Simulation summary

monoclinic ZrO₂ (space group P2₁/c, No. 14), Pt atom occupying a Zr lattice site, charge +1, spin 1/2, about C1 symmetry, nucleus: Zr with 7 O at 2.03 to 2.38 Å, 2.38 Å from the atom with the most spin by hybrid DFT (HSE06) (remark: not checked against measurements) → e²qQ/h (⁹¹Zr) -45.0 MHz, asymmetry parameter of the electric-field-gradient (EFG) tensor 0.71